Calculated properties

According to r2SCAN+rVV10, CsNbTe3 in C2221 has a shear modulus of 11 GPa and a Young's modulus of 29 GPa. At the r2SCAN+rVV10 level, Sr4PdCd3 in P4/mmm shows a calculated band gap of 0.00 eV. According to DFT-LDA, ScCu4P2 in P42/mnm has a magnetic moment of 0.00 μB/atom. At the hybrid DFT (HSE06) level, K2Sn2O3 in P42/nnm shows a calculated band gap of 1.91 eV. At the DFT (r2SCAN) level, TaRh6In5 in R3m shows a density of 10.45 g/cm³, an energy above competing phases of 160 meV/atom, a cohesive energy of 4.76 eV/atom and a states at Fermi level of 0.39 per eV per atom. According to DFT (r2SCAN), Cs2Li2ZrS4 in P42/mcm has a formation energy of -1.64 eV/atom. According to r2SCAN+rVV10, NaBaHO in F-43m has a volume of 18.4 Å³/atom. At the DFT (r2SCAN) level, BaCa(O2)2 in P21/c shows a formation energy of -2.05 eV/atom. According to G0W0 from r2SCAN, Y2NbVO8 in I-4 has a least direct gap by G0W0 from r2SCAN of 5.02 eV and an excess of the least direct gap over the band gap by G0W0 from r2SCAN of 0.00 eV. At the DFT (PBEsol) level, Tl2Cu5Te5 in Cmcm shows a calculated band gap of 0.00 eV. According to DFT (r2SCAN), the (001) surface of SrCaZrTiN4 in P4mm has a surface energy of 0.94 J/m2. According to r2SCAN+rVV10, a (001)-oriented CuHgSeBr surface in Pmma has an ionization potential of 5.55 eV.